Q: What does Boltzmann equation in PET-MAD, on a structure that the potential relaxed and DFT didn't give for ScAlCO (P63mc) (temperature: 300)?
A: The relative weight of the Wigner coherence term in κ_lat at 300 K (BTE with an ML interatomic potential) is 0.64 %, the four-phonon scattering fraction for heat-carrying phonons at 300 K (BTE, MLIP) is 3.2 %, the MFP below which phonons contribute 50% of κ_lat at 300 K (ML potential, BTE) is 52.6 nm, the κ_L along a at 300 K (MLIP, BTE) is 27.10 W m⁻¹ K⁻¹, the b-axis lattice thermal conductivity at 300 K (machine-learned interatomic potential, phonon BTE) is 27.10 W m⁻¹ K⁻¹ and the κ_L,c(300 K) from MLIP + phonon BTE is 22.55 W m⁻¹ K⁻¹.

Q: What does Boltzmann equation in r²SCAN give for InZnAgSe3 (Cm)?
A: The off-diagonal fraction κ_OD/κ_L at 300 K (BTE, r2SCAN) is 5.46 %, the lattice thermal conductivity anisotropy ratio κ_max/κ_min at 300 K (BTE, r2SCAN) is 1.37, the minimum principal component of κ_ph(300 K) from the BTE at the r²SCAN level is 1.55 W m⁻¹ K⁻¹, the mean relative phonon linewidth at 300 K (BTE, r2SCAN) is 4.19 % and the κ_l,avg (300 K, phonon BTE, r2SCAN) is 1.79 W m⁻¹ K⁻¹.

Task: estimate the r²SCAN+rVV10 result for HgPbS (Cmme).
Answer: volume per atom 26.4 Å³/atom

Q: What does r²SCAN give for NiIrO4 (Cmmm)?
A: The calculated energy band gap is 0.00 eV.

Q: What does strained cells' levels (r²SCAN, without spin-orbit coupling) give for orthorhombic CaZrO3 (Pnma)?
A: The valence-band deformation potential is 2.9 eV.

Q: What does HSE give for Al2ZnO4 spinel?
A: The calculated direct band gap is 5.99 eV.

Q: What does r²SCAN's bands fitted to HSE06's (with spin-orbit coupling) give for CdMg3O4 (Pmn21)?
A: The E_g used (HSE06+SOC) is 3.72 eV.

Q: What does r²SCAN give for a Ga2NiZr6(11-20) slab (P-62m)?
A: The E_surf is 1.73 J/m^2.

Task: estimate the a photodiode's simulation (drift-diffusion, with HSE06's gap and carriers and r²SCAN+rVV10's spectrum) result for MgBi2Se4 (R-3m).
Answer: photodiode f_3dB 7.65 GHz, bandwidth-efficiency product (BEP) 7.64 GHz, J_sat 1472.7 A/cm² and quantum efficiency η at λ = 850 nm 100 %

Q: What does vdW-DF3-opt2 give for Ta2S (I4/mmm)?
A: The total magnetic moment per atom is 0.00 μB per atom.

Task: estimate the r²SCANh result for TaBiCaO5 (P21/c).
Answer: calculated direct band gap 3.97 eV, calculated band gap with SOC 3.11 eV, ρ_calc 7.88 g/cm^3 and energy above the lowest-energy combination of other phases 53 meV per atom

Task: estimate the r²SCAN result for MoSr3O6 (Cmc21).
Answer: largest squared coupling factor of the thickness-shear mode 3.6 %

Task: estimate the HSE result for SrFe2OS2 (Pmmn) (temperature: 300).
Answer: 4-phonon scattering normalised by total scattering for heat-transporting modes at 300 K (phonon Boltzmann equation, HSE06 hybrid DFT) 12.3 % and phonon MFP at 50% of cumulative κ_L at 300 K from the HSE06 Boltzmann transport equation 23.5 nm

Task: estimate the r²SCAN result for Sc4GeTe3 (P2/c).
Answer: ρ_calc 5.37 g/cm^3, energy above the lowest-energy combination of other phases 9 meV per atom, E_coh 4.63 eV atom⁻¹ and density of states at the Fermi energy 0.47 per eV per atom

Q: What does GGA-PBEsol give for the (114) surface of La4Al3O10 (I4/mmm)?
A: The E_surf is 1.34 J/m^2.

Q: What does r²SCAN give for the (100) surface of Zr3TiO8 (I-42m)?
A: The E_surf is 1.51 J/m^2.